Calculated properties

Compound & Case & Method & Remark & Result \\
\hline
CoSi$_{2}$ thermal ALD recipe (first pulse: Co(acac)3, second pulse: SiH$_{3}$Cl, substrate: Co/Si-terminated CoSi$_{2}$(110)) & doses: 10 Pa for 2 s then 100 Pa for 10 s, with 5 s purges, acac: acetylacetonate & a mean-field microkinetic model on r2SCAN+rVV10//rev-vdW-DF2 (worse than guessing on published processes) & this model missed its lab check; the model has no sink for the precursor's carbon, so any that stays limits growth; saturation is unsure, as dense layers rebuild the surface; no growth of CoSi2, with solid SiC favoured; that may be false, as this functional puts deposition too far uphill & net Co growth per cycle (300 °C) 0.00 atoms/nm²; net Si growth per cycle (300 °C) 0.00 atoms/nm²; net Co growth per cycle (400 °C) 0.00 atoms/nm²; net Si growth per cycle (400 °C) 0.00 atoms/nm² \\
thermal Co ALD on Co(0001) with Co(tmeda)Cl$_{2}$ as the precursor and H$_{2}$O$_{2}$ as the co-reactant & doses: 10 Pa for 2 s then 100 Pa for 10 s, with 5 s purges, tmeda: tetramethylethylenediamine & a mean-field microkinetic model on RPBE//rev-vdW-DF2 (worse than guessing on published processes) & this model missed its lab check; the model has no sink for the precursor's carbon, so any that stays limits growth; no growth of Co, with solid Co3O4 favoured; that may be false, as this functional puts deposition too far uphill & net Co growth per cycle (300 °C) 0.00 atoms/nm²; net Co growth per cycle (400 °C) 0.00 atoms/nm² \\
thermal ALD of CoAl on Al/Co-terminated CoAl(110) using sequential pulses of CpCo(CO)2, AlCl3 and H2 & doses: 10 Pa for 2 s then 100 Pa for 10 s then 100 Pa for 10 s, with 5 s purges & a mean-field microkinetic model on optB88-vdW//rev-vdW-DF2 (worse than guessing on published processes) & this model missed its lab check; the model has no sink for the precursor's carbon, so any that stays limits growth; no growth of CoAl, with solid Al2O3 favoured; that may be false, as this functional puts deposition too far uphill & net Co growth per cycle (100 °C) 0.0076 atoms/nm² \\